First-principles data

formula, symmetry, system, functional, remark, result, measured
ZrTe2, P-3m1, -, PBE+D3(BJ), -, cell parameter a 3.878 Å; lattice constant c 6.543 Å; crystallographic density Dx 6.751 g/cm3; nearest-neighbor distance averaged over all atoms 2.887 Å; min. NN distance for Zr 2.887 Å, "a = 3.952, c = 6.66 Å (hexagonal), density = 6.38 g/cm³"
W4S5Se3, Cm, Cm order with 50% unlike pairs, HSE06@PBE, -, theoretical band gap 1.4 eV, -
Ru₂PS₂Br, P2₁, +0.75% (001) biaxial strain, DFT (LDA), "doubtful: the average over energy may be far from the value at the Fermi level itself, and can even change the other way", electronic DOS in a window of about ±0.4 eV centered on the Fermi energy 0.212 states/eV per atom, -
WSe₃ (tungsten triselenide), P4/mbm, "(001) biaxial strain, ε∥ = +1.5%, ε⊥ = 0", PBE+D3(BJ), -, nearest-neighbor distance averaged over all atoms 2.310 Å; d_min(Se–first shell) 2.267 Å; maximum first-shell bond length around selenium 2.437 Å, -